solid Bi(C3H5O)3 (C3H5O has SMILES C=CC[O-]), molecules joined by long bonds, space group P-1, 8 formula units per primitive cell, an ordered model of a disordered crystal
functional: rev-vdW-DF2
⟨Bi–O⟩: 2.209 Å
nearest C–H distance between neighboring molecules: 2.52 Å
shortest intermolecular oxygen–oxygen contact distance: 2.56 Å
nearest O–H distance between neighboring molecules: 2.30 Å
nearest Bi–O distance between neighboring molecules: 2.45 Å

amorphous 2:1:3 indium-gallium-zinc oxide, O atom (neighbours Ga at 1.90 Å (which has 4 O), Zn at 2.00 Å (4 O), Zn at 2.08 Å (4 O), In at 2.45 Å (6 O), Zn at 2.50 Å (5 O)), quenched structure 4, no defects
functional: r2SCAN ΔSCF
remark: not checked against measurements; a learned potential made the glass
ΔBE(O 1s) relative to the O mean in the defect-free film: 0.47 eV

protolysis reaction RhF6(g) + HN(CH3)2(g) → Rh(N(CH3)2)F5(g) + HF(g)
functional: transition-state theory with Eckart tunneling on r2SCAN-D4//ωB97X-D3(BJ)
remark: the same calculation in ωB97M-V missed its lab check on rates; in ωB97M-V at 300 °C it's limited by collisions, so only an upper bound; needs a change of spin, so may be far slower; overstated, as the saddle lies below the reactants
log10 of the second-order rate constant (cm^3 molecule^-1 s^-1) for the S = 3/2 pathway at 100 °C in the infinite-pressure limit: -9.4
log10 of the second-order rate constant (cm^3 molecule^-1 s^-1) for the S = 3/2 pathway at 200 °C in the infinite-pressure limit: -9.4
log10 of the second-order rate constant (cm^3 molecule^-1 s^-1) for the S = 3/2 pathway at 300 °C in the infinite-pressure limit: -9.4
log10 of the second-order rate constant (cm^3 molecule^-1 s^-1) for the S = 3/2 pathway at 400 °C in the infinite-pressure limit: -9.4

rhombohedral LAO (R-3c, rhombohedral), cobalt substituting for aluminum, spin-polarized, total moment 2 μB at charge state 0 and 3 μB at charge state -1, not the lowest-energy structure but a metastable one at charge state 0
functional: DD-r2SCAN
remark: a lower electronic state was found
(0/1-) thermodynamic transition level above the valence band edge: 2.32 eV
(0/1-) thermodynamic transition level below the conduction band edge: 3.93 eV

tetragonal BTO (P4mm, tetragonal), bismuth substituting for barium, Δμi = 0 for all elements, relative to the elemental phases
functional: r2SCAN with HSE06 band edges
remark: the perfect host is probably unstable at 0 K; not checked against measurements
defect formation energy at mid-gap: 3.85 eV
most stable charge state with the Fermi level at midgap: 1 e

hydroxylated (-111)-oriented monoclinic HfO2 surface with 2.3 × 10¹⁴ terminal and 2.3 × 10¹⁴ bridging OH per cm², band of the Si-O stretch of O bonded to Hf and Si (one mode per cell) at the reacting site after the step O-H* + SiMe3Cl → O-SiMe3* + HCl, cell area 1.3 nm²
functional: PBEsol
remark: the product may have lower forms
bond length averaged over the stretching bonds: 1.652 Å

rutile SnO2 (P42/mnm), vanadium (V, which isn't a vacancy) on Sn's site, charge 0, spin 1/2, about D2h symmetry, nucleus: O with 3 Sn at 2.05 to 2.06 Å, 3.63 Å from the atom with the most spin, mean of 4 alike
functional: HSE06
¹⁷O HFC principal value Aii (lowest in magnitude): -0.36 MHz
¹⁷O A-tensor eigenvalue of intermediate magnitude: -0.65 MHz
oxygen-17 hyperfine interaction tensor eigenvalue farthest from zero: -1.13 MHz
core contribution to the ¹⁷O Fermi contact term: -0.01 MHz

CH2CCH2* → CH2CCH* + H* on Co(0001)
functional: RPBE//rev-vdW-DF2
remark: not checked against measurements; the program warned about an electronic state
energy of reaction with all species adsorbed separately: -0.64 eV

BiSbTe3 (P2/m), interstitial O, an ordered alloy
functional: DD-RSH-CAM
distance between O and its nearest neighbor Te in the 0 charge state: 1.92 Å
distance between O and its nearest neighbor Sb in the -2 charge state: 2.03 Å

amorphous indium-gallium oxide (2:1 In:Ga), O atom (bonded to 3 In; to 3 In and 1 Ga without the defect; 3.66 Å from the defect) at interstitial H (charge -1; as H on metal; nearest metals In at 2.0 Å, In at 2.0 Å, Ga at 3.0 Å, Ga at 3.2 Å and In at 3.5 Å)
functional: HSE06 on r2SCAN geometries
remark: such values missed their lab check; a learned potential made the glass; usually not the lowest form at this charge; includes a lasting rearrangement of the glass; the sign means little, as η is near 1
oxygen-17 quadrupolar coupling C_Q: 3.01 MHz

Co atom inserted into amorphous La2Hf2O7, charge: +2, configurational average over supercells
functional: r²SCAN
remark: a learned potential made the glass
Bader net charge qB of Co at the top of the migration barrier: 1.21 e
net spin moment at the transition state of migration: 3 μ_B
nearest-neighbor distance of Co at the transition state of migration: 1.90 Å
strain energy of the amorphous host at the migration saddle point: 3.70 eV

bare GaN(10-10), N atom (in C4H13N2Si; bonded to 2 C and Si) of reacted SiH(NMe2)3 (split into C4H13N2Si (on Ga and N) and C2H6N (on Ga)), coverage 1.01 per nm²
functional: r2SCAN on r2SCAN+rVV10 geometries
remark: other products may be lower
Bader atomic charge q(N) in the electronic ground state: -1.57 e
Bader atomic charge q(N) in the core-hole final state, hole charge counted: -1.34 e
ΔN_Bader of the adsorbate (core-hole state minus ground state, overestimates charge transfer): 0.18